formula	symmetry	case	method	WF [eV]	experiment
VPrGe₃(10-10) surface	P6₃/mmc	terminated by Ge over Pr	r²SCAN	4.15	-
Tc₇U₄Ge₆(100) surface	Im-3m	terminated by Tc₅Ge₄ over Ge	r²SCAN	4.43	-
A15 trichromium silicide(110) surface	-	terminated by Cr over Si	r²SCAN	3.88	Cr3Si (phase not stated): work function 3.23 eV (1400 K, thermionic emission)
Mn5GaSe8	F-43m	(110) surface, ending in MnSe (out of MnSe2) over Se (out of MnSe2) and Mn3GaSe4	r²SCAN	5.43	-
Zn₂₃Y₆(110) surface	Fm-3m	terminated by Y₂Zn₁₁ over 2 Zn	r²SCAN	4.04	-
RhCuCaO₄(101) surface	Imma	terminated by a half layer of Cu over Ca	r²SCAN	2.99	-
Cu₂EuKTe₄(101) surface	P4mm	terminated by Te over KEu	r2SCAN+rVV10	3.79	-
PtNi₅(001) surface	C2/m	terminated by 3 Ni over Ni₂Pt	r²SCAN	4.81	-
Pd2PbBi	Cm	(110) surface, ending in Pd over Pb	r²SCAN	4.15	-
SnAu₄Sb₃(100) surface	Pm-3m	terminated by Au₂Sb₂ over Au₂SnSb	r²SCAN	4.54	-
FePd3	I4/mmm	(101) surface, ending in Pd over Pd and Fe	r²SCAN	4.59	-
Al₈Cu₄Ca(100) surface	I4/mmm	terminated by CaAl₄ over Al	r²SCAN	3.95	-
Ir₂MnCr(100) surface	P4/mmm	terminated by CrIr over MnIr	r²SCAN	4.76	-
La₂N₂Se(001) surface	C2/c	terminated by N over La	r²SCAN	3.96	-
BaAs₂(011) surface	Pc	terminated by As over Ba	r2SCAN+rVV10	3.57	-
ScLaSb(101) surface	I4/mmm	terminated by La over Sc	r2SCAN+rVV10	3.04	-
CaRu2As2	I4/mmm	(001) surface, ending in half a plane of Ca over As	r²SCAN	2.00	-
AlGa₂Co₃(001) surface	P4/mmm	terminated by a half layer of Ga over Co and Ga	r²SCAN	4.41	-
SnRhU(11-21) surface	P-62m	terminated by 2 Rh over 2 U	r²SCAN	3.35	-
Ce3Tl5	Cmcm	(110) surface, ending in Ce over 2 Tl	r²SCAN	2.84	-
La4Sn2O	I4/mmm	(101) surface, ending in LaO over La	r²SCAN	2.13	-
NbTi₄C₄(001) surface	I4/m	terminated by NbTi4C4 over NbTi4C4	r²SCAN	3.92	-
Os₂HoSi₂(101) surface	I4/mmm	terminated by Os over Si	r²SCAN	4.85	-
AlAu₂Sr(001) surface	Pnma	terminated by Au over Al	r²SCAN	3.44	-